Interstitial H in TiAlN2 (I41/amd, #141) (most stable site, H next to 2 Ti and 4 N and 2 Al) was studied in DFT (r2SCAN) (remark: rough, from a coarse k-mesh), where its relaxation volume equals 3.2 Å^3. Within RPBE, a substitutional Ga impurity in hexagonal close-packed Ru (remark: the same calculation in PBEsol missed its lab check) is found to have a relaxation volume of 1.2 Å^3, a slope of the defect formation energy versus biaxial strain in the (001) plane (tensile positive) of -3 meV/% and a dE_f/dε (uniaxial stress ∥ [100], tensile ε > 0) of -1 meV/%. Within DFT (r2SCAN), interstitial Si in YSi (Cmcm, #63) is found to have a relaxation volume V_rel calculated with a supercell of 192 lattice sites of 20.6 Å^3, a shortest defect–Si distance of 2.37 Å and a Bader charge of the Si defect atom of -1.13 e. An Os-for-Si substitution in α-quartz SiO2 (most favourable atomic arrangement for each defect charge) was studied in DFT (r2SCAN) (remark: not checked against measurements), where its relaxation volume at charge +1, Fermi level at the top of the valence band equals 6.3 Å^3 and its defect relaxation volume in charge state +1 at EF = E_CBM equals 21.2 Å^3. Within hybrid DFT (HSE06), interstitial Y in diamond cubic Si (Fd-3m) (in its lowest form at each charge) is found to have a relaxation volume at charge +3, Fermi level at the top of the valence band of 27.8 Å^3, a defect relaxation volume in charge state +3 at EF = E_CBM of 19.2 Å^3, a gradient of formation energy against tensile biaxial strain, (001) plane, charge +3, p-type limit (EF at VBM) of -214 meV/% and a strain derivative of the defect formation energy under uniaxial tension along [110], charge state +3, Fermi level at the VBM of -100 meV/%. A Ti-for-Sn substitution in cassiterite (SnO2) (most favourable atomic arrangement for each defect charge) was studied in hybrid DFT (HSE06) (remark: not checked against measurements), where its relaxation volume in charge state 0 equals -5.1 Å^3, its biaxial strain coefficient of the formation energy, (001) plane, tensile strain positive, charge state q = 0 equals 57 meV/% and its strain derivative of the defect formation energy under uniaxial tension along [100], charge state 0 equals 12 meV/%. Sb on N's site in beta-Si3N4 (P63/m) (in its lowest form at each charge) was studied in DFT (r2SCAN) (remark: not checked against measurements), where its relaxation volume at charge -2, Fermi level at the top of the valence band equals 15.1 Å^3, its defect relaxation volume in charge state -2 at EF = E_CBM equals 10.5 Å^3, its gradient of formation energy against tensile biaxial strain, (001) plane, charge -2, p-type limit (EF at VBM) equals -221 meV/%, its lowest slope of formation energy vs. tensile strain among defect orientations, uniaxial stress along [100], charge -2, Fermi level at the valence band maximum equals -164 meV/% and its formation energy change per unit tensile strain under [100] uniaxial stress, highest value over orientations, q = -2, EF at the valence band maximum equals 67 meV/%. Within DFT (r2SCAN), interstitial F in Ag (Fm-3m, #225) is found to have a relaxation volume V_rel calculated with a supercell of 216 lattice sites of 18.7 Å^3, a shortest defect–Ag distance of 2.32 Å and a Bader charge of the F defect atom of -0.77 e. K on Al's site in wurtzite AlN (P63mc) (in its lowest form at each charge) was studied in hybrid DFT (HSE06) (remark: the spin is unsure; not checked against measurements), where its relaxation volume in charge state 0 equals 15.6 Å^3, its biaxial strain coefficient of the formation energy, (001) plane, tensile strain positive, charge state q = 0 equals -319 meV/%, its rate of change of the formation energy with uniaxial-stress tensile strain along [100], q = 0, lowest value over orientations equals -123 meV/% and its strain sensitivity of the defect formation energy under [100] uniaxial tensile stress, signed maximum over orientations (q = 0) equals -108 meV/%. Interstitial F adjacent to a P-for-Si substitution in 4H-SiC (most favourable atomic arrangement for each defect charge) was studied in DFT (r2SCAN) (remark: the pair may not be bound; not checked against measurements), where its relaxation volume at charge +2, Fermi level at the top of the valence band equals 8.0 Å^3, its defect relaxation volume in charge state +2 at EF = E_CBM equals 8.7 Å^3, its gradient of formation energy against tensile biaxial strain, (001) plane, charge +2, p-type limit (EF at VBM) equals -73 meV/%, its lowest slope of formation energy vs. tensile strain among defect orientations, uniaxial stress along [100], charge +2, Fermi level at the valence band maximum equals -30 meV/% and its formation energy change per unit tensile strain under [100] uniaxial stress, highest value over orientations, q = +2, EF at the valence band maximum equals -28 meV/%. Within DD-r2SCAN, interstitial H adjacent to an O-for-F substitution in CaF2 (Fm-3m, #225) (most favourable atomic arrangement for each defect charge) (remark: not checked against measurements) is found to have a relaxation volume at charge +1, Fermi level at the top of the valence band of 7.4 Å^3 and a defect relaxation volume in charge state +1 at EF = E_CBM of 18.8 Å^3. An O vacancy adjacent to an O vacancy in wurtzite ZnO (most favourable atomic arrangement for each defect charge) was studied in DD-r2SCAN (remark: the pair may not be bound; not checked against measurements), where its relaxation volume in charge state 0 equals -15.6 Å^3, its biaxial strain coefficient of the formation energy, (001) plane, tensile strain positive, charge state q = 0 equals 178 meV/%, its rate of change of the formation energy with uniaxial-stress tensile strain along [100], q = 0, lowest value over orientations equals 47 meV/% and its strain sensitivity of the defect formation energy under [100] uniaxial tensile stress, signed maximum over orientations (q = 0) equals 50 meV/%.